Simulation summary

When Li on Ga's site in wurtzite GaN (space group P63mc) (charge 0, spin 1, about Cs symmetry, nucleus: Ga with 4 N at 1.92 to 1.96 Å, 1.96 Å from the atom with the most spin, mean of 3 alike) is calculated with hybrid DFT (HSE06) (remark: the isotropic part lacks core polarization), the ⁶⁹Ga isotropic hyperfine coupling is -47.0 MHz and the anisotropic part (A∥ − a$_{iso}$)/2 of the ⁶⁹Ga hyperfine interaction is 0.63 MHz.
When a Ga vacancy defect (Vac$_{Ga}$) in β-gallia (charge -1, spin 1, on the Ga site with 4 O at a mean 1.84 Å, about C2h symmetry, nucleus: Ga with 4 O at 1.82 to 1.86 Å, 4.28 Å from the atom with the most spin, mean of 2 alike) is calculated with PBEsol on HSE06 geometries (remark: the isotropic part lacks core polarization), the ⁶⁹Ga isotropic hyperfine coupling is -3.93 MHz and the anisotropic part (A∥ − a$_{iso}$)/2 of the ⁶⁹Ga hyperfine interaction is 0.22 MHz.